DFT results

Task: estimate the r²SCAN result for rhombohedral Ta2Nb5Ni6 [R-3m, no. 166].
Answer: orbital-resolved DOS at E_F for Ta 5d (eV⁻¹ per Ta atom) 1.00, orbital-resolved DOS at E_F for Nb 4d (eV⁻¹ per Nb atom) 1.03 and orbital-resolved DOS at E_F for Ni 3d (eV⁻¹ per Ni atom) 0.81

Task: estimate the r2SCAN+rVV10 result for Rb2RuI2Cl4 [C2/m].
Answer: m_e* 2.00 m0